DFT results

BaPd2Sb2 in P4/mmm
functional: LDA (VWN)
density of states within about 0.2 eV of the Fermi level: 0.402 states/eV per atom

Mo1 Nb1 S2 Se2 in P6̄m2, #187, +3% biaxial strain in the (0001) plane
functional: LDA
density of states within about 0.2 eV of the Fermi level: 0.523 states/eV per atom

Pt2 Sb3 in P6₃/mmc, #194
functional: revPBE
remark: doubtful
density of states within about 0.2 eV of the Fermi level: 0.594 states/eV per atom

Hg3CdS2Te2 in P4/mmm, at 6 GPa
functional: PBE
density of states within about 0.2 eV of the Fermi level: 0.445 states/eV per atom

TaMoCo3Ni3 in Pm, -2.25% biaxial strain in the (001) plane
functional: PBE
remark: doubtful
density of states within about 0.2 eV of the Fermi level: 0.646 states/eV per atom

Mo1 S2 Te2 Ti1 in P6̄m2, #187, +1% biaxial strain in the (0001) plane
functional: LDA
density of states within about 0.2 eV of the Fermi level: 0.688 states/eV per atom
energy relative to the unstrained cell: 1.402 meV/atom
mean in-plane stress, positive in tension: 1.014 GPa

indium metal in Im3̄m, #229
functional: SCAN
density of states within about 0.2 eV of the Fermi level: 0.450 states/eV per atom
mean Fermi velocity: 15.46 10⁵ m/s
elastic constant C11: 27.37 GPa
elastic constant C12: 36.82 GPa
elastic constant C44: -0.51 GPa

breithauptite (NiSb) in P63/mmc
functional: rSCAN
density of states within about 0.2 eV of the Fermi level: 0.448 states/eV per atom
mean Fermi velocity: 6.725 10⁵ m/s

Al1 As1 Ir2 Pd2 in P4mm, #99
functional: PBEsol
density of states within about 0.2 eV of the Fermi level: 0.546 states/eV per atom

tantalum(IV) selenide, two-dimensional structure
functional: PBEsol
density of states within about 0.2 eV of the Fermi level: 0.605 states/eV per atom
mean in-plane Young's modulus of the sheet: 80.35 N/m

carborundum in P3m1, #156, at 1 GPa
functional: PBE
density of states within about 0.2 eV of the Fermi level: 0.182 states/eV per atom

Ga2 La1 in P6/mmm, #191, on the lattice of SrGa2
functional: PBE
density of states within about 0.2 eV of the Fermi level: 0.577 states/eV per atom
mean Fermi velocity: 4.736 10⁵ m/s

Cu1 P2 Sn1 in I4̄2d, #122
functional: PBE
density of states within about 0.2 eV of the Fermi level: 0.527 states/eV per atom

FeNi5 in P-3m1
functional: PBE
density of states within about 0.2 eV of the Fermi level: 1.375 states/eV per atom
spin polarisation near the Fermi level: -74.63 %
largest spin moment on one atom: 2.521 μB

Co1 Ir1 Ru2 in P6̄m2, #187
functional: LAK
density of states within about 0.2 eV of the Fermi level: 0.811 states/eV per atom
spin polarisation near the Fermi level: -2.35 %
largest spin moment on one atom: 1.949 μB

tetragonal tungsten silicide in I4/mmm, #139, +2.4% uniaxial strain along [110]
functional: revPBE
density of states within about 0.2 eV of the Fermi level: 0.091 states/eV per atom
energy relative to the unstrained cell: 10.55 meV/atom
uniaxial stress, positive in tension: 9.737 GPa

hcp elemental iron in P6₃/mmc, #194, -3% uniaxial strain along [11-20]
functional: PBE
remark: doubtful
density of states within about 0.2 eV of the Fermi level: 1.269 states/eV per atom
mean Fermi velocity: 3.634 10⁵ m/s
energy relative to the unstrained cell: 14.93 meV/atom
uniaxial stress, positive in tension: -15.88 GPa

Zr6FeTe2 in P-62m, -3% uniaxial strain along [1-100]
functional: PBE
density of states within about 0.2 eV of the Fermi level: 0.917 states/eV per atom

Nb2CN in R-3m
functional: PBEsol
density of states within about 0.2 eV of the Fermi level: 0.315 states/eV per atom
mean Fermi velocity: 7.257 10⁵ m/s

ordered Zr₀.₅Ti₀.₅Ge in R3̄m, #166
functional: PBE
density of states within about 0.2 eV of the Fermi level: 0.271 states/eV per atom
energy relative to the P-6m2 structure: 8.21 meV/atom

HfRhGe in P-62m
functional: LDA
density of states within about 0.2 eV of the Fermi level: 0.675 states/eV per atom

Ba2AlTaSe6 in P4/mmm, at 3 GPa
functional: LDA
density of states within about 0.2 eV of the Fermi level: 0.232 states/eV per atom

β-tin-type InSb in I-4m2, +1% biaxial strain in the (001) plane, other dimensions held
functional: PBEsol
density of states within about 0.2 eV of the Fermi level: 0.414 states/eV per atom
mean Fermi velocity: 12.01 10⁵ m/s
energy relative to the unstrained cell: 2.225 meV/atom
mean in-plane stress, positive in tension: 1.242 GPa

Hf1 Si4 Ti1 Zr2 in Pm, #6
functional: vdW-DF2
density of states within about 0.2 eV of the Fermi level: 0.301 states/eV per atom

Bi2 Mn1 Y1 in I4/mmm, #139, +4.5% biaxial strain in the (100) plane
functional: PBE
density of states within about 0.2 eV of the Fermi level: 0.537 states/eV per atom
spin polarisation near the Fermi level: -50.70 %
largest spin moment on one atom: 3.929 μB
energy relative to the unstrained cell: 25.07 meV/atom
mean in-plane stress, positive in tension: 3.332 GPa

half-Heusler ErNiSb in F-43m
functional: PBEsol
density of states within about 0.2 eV of the Fermi level: 2.631 states/eV per atom
mean Fermi velocity: 0.527 10⁵ m/s
spin polarisation near the Fermi level: -92.42 %
largest spin moment on one atom: 2.629 μB

La in Fm-3m, at 8 GPa
functional: WC
density of states within about 0.2 eV of the Fermi level: 1.564 states/eV per atom
mean Fermi velocity: 5.650 10⁵ m/s

CaZn2Pb2 in P4/nmm
functional: PBE
density of states within about 0.2 eV of the Fermi level: 0.291 states/eV per atom

SnGe3 in P-4m2, +1% biaxial strain in the (100) plane
functional: LDA
density of states within about 0.2 eV of the Fermi level: 0.039 states/eV per atom
energy relative to the unstrained cell: 2.073 meV/atom
mean in-plane stress, positive in tension: 1.361 GPa

F3 Nb1 Rb1 in Pm3̄m, #221, at 4 GPa
functional: PBEsol
density of states within about 0.2 eV of the Fermi level: 1.133 states/eV per atom

Al3 Cu1 Ni2 in Pm, #6
functional: PBE
density of states within about 0.2 eV of the Fermi level: 0.424 states/eV per atom

NiPd in R-3m, at 3 GPa
functional: AM05
density of states within about 0.2 eV of the Fermi level: 1.608 states/eV per atom
mean Fermi velocity: 2.914 10⁵ m/s
spin polarisation near the Fermi level: -76.23 %
largest spin moment on one atom: 0.805 μB